* low quartz (silicon(IV) oxide), Cu_{Si}, charge +1, spin 2, about C2 symmetry, nucleus: O with 1 Si at 1.69 Å and 1 Cu at 1.98 Å, 1.98 Å from the atom with the most spin, mean of 2 alike: PBEsol on HSE06 geometries (remark: a lower, rearranged state exists) ¹⁷O isotropic hyperfine coupling constant -8.33 MHz, anisotropic part b of the ¹⁷O hyperfine interaction (A∥ = a_iso + 2b) -8.57 MHz, ¹⁷O quadrupolar coupling constant C_Q -1.07 MHz, net spin within the atom's Voronoi cell 0.725 electrons
* wurtzite ZnO in P63mc, P on O's site, charge 0, spin 1/2, about C1 symmetry, nucleus: O with 4 Zn at 1.96 to 1.98 Å, 3.29 Å from the atom with the most spin: PBEsol on HSE06 geometries ¹⁷O isotropic hyperfine coupling constant -6.99 MHz, anisotropic part b of the ¹⁷O hyperfine interaction (A∥ = a_iso + 2b) -4.87 MHz, ¹⁷O quadrupolar coupling constant C_Q -0.72 MHz, net spin within the atom's Voronoi cell 0.030 electrons
* monoclinic indium gallium zinc oxide in P2/m, monoclinic, nearest-neighbor Fᵢ–Fᵢ pair, Ga and Zn ordered in rows, charge -1, spin 1/2, about Cs symmetry, nucleus: O with 2 Zn at 1.91 to 2.04 Å and 2 Ga at 1.93 to 2.05 Å, 2.44 Å from the atom with the most spin, mean of 2 alike: HSE (remark: this charge is never the stable one) ¹⁷O isotropic hyperfine coupling constant -10.5 MHz, anisotropic part b of the ¹⁷O hyperfine interaction (A∥ = a_iso + 2b) -9.09 MHz, ¹⁷O quadrupolar coupling constant C_Q -1.77 MHz, asymmetry parameter of the electric-field-gradient (EFG) tensor 0.83, net spin within the atom's Voronoi cell 0.048 electrons, net s-electron spin within the atom's projector augmented-wave sphere 0.002 electrons
* hexagonal La2O3 in P-3m1, vacancy of La, charge 0, spin 1/2, about C1 symmetry, nucleus: O with 4 La at 2.37 to 2.49 Å, 3.76 Å from the atom with the most spin: HSE (remark: a lower, rearranged state exists; the state is in doubt) ¹⁷O isotropic hyperfine coupling constant -2.41 MHz, anisotropic part b of the ¹⁷O hyperfine interaction (A∥ = a_iso + 2b) -2.41 MHz, ¹⁷O quadrupolar coupling constant C_Q -0.86 MHz, asymmetry parameter of the electric-field-gradient (EFG) tensor 0.10, net spin within the atom's Voronoi cell 0.013 electrons, N_p↑ − N_p↓ in the atom's PAW sphere 0.012 electrons
* HfZrO4 in Pc, interstitial O next to interstitial O, polar orthorhombic phase, Hf and Zr in alternate (001) planes, charge -1, spin 1/2, about C1 symmetry, nucleus: O with 1 O at 1.43 Å, 1 Hf at 2.09 Å and 2 Zr at 2.14 to 2.82 Å, part of the defect, 2.75 Å from the atom with the most spin: r²SCAN on HSE06 geometries (remark: this charge is never the stable one; in a test radical the isotropic part was over 25% off the all-electron value) ¹⁷O isotropic hyperfine coupling constant 0.77 MHz, anisotropic part b of the ¹⁷O hyperfine interaction (A∥ = a_iso + 2b) -0.28 MHz
* Si2N2O in Cmc21, vacancy of O next to a vacancy of O, charge +1, spin 1/2, about Cs symmetry, nucleus: O with 2 Si at 1.63 to 1.64 Å, 3.68 Å from the atom with the most spin, mean of 2 alike: PBEsol on HSE06 geometries (remark: this charge is never the stable one) ¹⁷O isotropic hyperfine coupling constant -3.50 MHz, anisotropic part b of the ¹⁷O hyperfine interaction (A∥ = a_iso + 2b) -0.55 MHz, ¹⁷O quadrupolar coupling constant C_Q -5.42 MHz, net spin within the atom's Voronoi cell 0.004 electrons
* α-aluminum(III) oxide in R-3c, rhombohedral, C_{Al}, charge 0, spin 1/2, about C3 symmetry, nucleus: O with 4 Al at 1.85 to 2.00 Å, 3.86 Å from the atom with the most spin, mean of 3 alike: r²SCAN on HSE06 geometries (remark: in a test radical the isotropic part was over 25% off the all-electron value) ¹⁷O isotropic hyperfine coupling constant -7.34 MHz, anisotropic part b of the ¹⁷O hyperfine interaction (A∥ = a_iso + 2b) -0.81 MHz
* HfSiO4 in I41/amd, B on Si's site, charge +1, spin 1, about C2v symmetry, nucleus: O with 1 B at 1.41 Å and 2 Hf at 2.17 to 2.28 Å, 2.46 Å from the atom with the most spin, mean of 2 alike: HSE (remark: a lower, rearranged state exists) ¹⁷O isotropic hyperfine coupling constant -4.83 MHz, anisotropic part b of the ¹⁷O hyperfine interaction (A∥ = a_iso + 2b) 4.51 MHz, ¹⁷O quadrupolar coupling constant C_Q -4.16 MHz, asymmetry parameter of the electric-field-gradient (EFG) tensor 0.61, net spin within the atom's Voronoi cell 0.101 electrons, net s-electron spin within the atom's projector augmented-wave sphere 0.002 electrons